Simulation summary

| Crystal | System | Method | Remark | Result |
|---|---|---|---|---|
| a-SiO₂ with 4.1 F atoms/nm² | etch step (*O)2SiF2 + H(g) → (*O)SiHF2 + *O• (H• breaking the Si-O back bond, from the Si side), reactant geometry around one Si of the site: r(Si-F) = 1.56, 1.58 Å, r(Si-O) = 1.60, 1.61 Å, the 1.60 Å bond dissociates, in-plane cell area 1.45 nm² | transition-state theory on RPBE//r2SCAN+rVV10 | r2SCAN+rVV10 missed its lab check on barriers; a lower path may exist; one patch of a glass that a learned potential made; one site of one small amorphous model; semilocal DFT tends to lower or remove radicals' barriers; the surface is metastable, as it has a lower form | log10 of the rate of crossing the barrier in s⁻¹ (from the gas at 1 Torr, per free site, 25 °C) -32.1; log10 of the rate of crossing the barrier in s⁻¹ (from the gas at 1 Torr, per free site, 250 °C) -16.0; log10 of the rate of crossing the barrier in s⁻¹ (from the gas at 1 Torr, per free site, 600 °C) -7.5 |
| the gas-phase silylation Pt(MeCp)(CH3)3 + SiH2Cl2 → Pt(SiHCl2)(MeCp)(CH3)2 + CH4 | - | PW6B95-D3(BJ)//ωB97X-D3(BJ) | not checked against measurements; DFT didn't confirm the whole path; part of the path wasn't followed, so the barrier may be higher | transition-state enthalpy at 298 K (relative to the separated reactants, singlet path, step 2 of 2) 105.4 kJ/mol |